Computed values

Si2(CN2)N2 (Aea2), temperature: 300 by self-consistent phonons (a learned potential corrected by r2SCAN+rVV10, on DFT's structure as the potential relaxed it when warm) => lowest static frequency in the superlattice at 300 K by SCPH in a potential corrected to r2SCAN -42 cm⁻¹, static frequency of the softest mode that doubles the cell at 300 K by SCPH in a potential corrected to r2SCAN -42 cm⁻¹, static frequency of the lowest optical mode at Γ at 300 K by SCPH in a potential corrected to r2SCAN 96 cm⁻¹, static frequency of the lowest optical mode at Γ, if it's polar, at 300 K by SCPH in a potential corrected to r2SCAN 96 cm⁻¹, anharmonicity σ, with zero-point motion, at 300 K by SCPH in a potential corrected to r2SCAN 0.24, volume at 300 K by SCPH in a potential corrected to r2SCAN 13.14 Å³ per atom
FeAl3Si2 (Pbcn), temperature: 300 by self-consistent phonons (a learned potential corrected by r2SCAN, on DFT's structure as the potential relaxed it when warm) => lowest static frequency in the superlattice at 300 K by SCPH in a potential corrected to r2SCAN 73 cm⁻¹, static frequency of the softest mode that doubles the cell at 300 K by SCPH in a potential corrected to r2SCAN 73 cm⁻¹, static frequency of the lowest optical mode at Γ at 300 K by SCPH in a potential corrected to r2SCAN 104 cm⁻¹, anharmonicity σ, with zero-point motion, at 300 K by SCPH in a potential corrected to r2SCAN 0.20, volume at 300 K by SCPH in a potential corrected to r2SCAN 14.40 Å³ per atom, vibrational free energy at 300 K by SCPH in a potential corrected to r2SCAN 22.2 meV per atom